DFT results

[r2SCAN+rVV10] GeBi2Te4 in R3m, neutral Ge-on-Bi antisite (site 2 of 2), 28-atom cell: theoretical largest energy gap near the Fermi level = 0.581 eV, theoretical highest occupied to lowest unoccupied eigenvalue gap = 0.000 eV; vs expt.: undoped GeBi2Te4 (R-3m): band gap 0.18 eV